Within perturbation theory (r2SCAN), hexagonal Lu₂Al₃C₃N in #194 (temperature: 900, bands: hse06, carriers: electrons, doping: 19) is found to have an ion-clamped dielectric constant passed to AMSET of 10.0.
orthorhombic RhGeTe in #61 was studied in perturbation theory (r2SCAN), where its ion-clamped dielectric constant passed to AMSET equals 22.7.
Within perturbation theory (r2SCAN), rhombohedral Pt₄Ge₃Sb₂Te₃ in #146 (temperature: 300, bands: hse06, carriers: holes, doping: 19) is found to have an ion-clamped dielectric constant passed to AMSET of 27.9.
Within perturbation theory (r2SCAN), tetragonal CaSn₄Te₅ in #87 (temperature: 600, bands: hse06, carriers: electrons, doping: 19) is found to have an ion-clamped dielectric constant passed to AMSET of 30.3.
monoclinic In₄S₃ in #12 (temperature: 600, bands: hse06, carriers: holes, doping: 19) was studied in perturbation theory (r2SCAN), where its ion-clamped dielectric constant passed to AMSET equals 8.6.
monoclinic Ag₂CdNiO₄ in #13 (temperature: 600, bands: hse06, carriers: electrons, doping: 19) was studied in perturbation theory (r2SCAN+U), where its ion-clamped dielectric constant passed to AMSET equals 10.7.
CdSb2 in I4122 (temperature: 600, bands: hse06, carriers: holes, doping: 19) was studied in perturbation theory (r2SCAN), where its ion-clamped dielectric constant passed to AMSET equals 18.4.
Within perturbation theory (r2SCAN), Pt5SeS4 in P42/m (temperature: 600, bands: hse06, carriers: holes, doping: 19) is found to have an ion-clamped dielectric constant passed to AMSET of 13.1.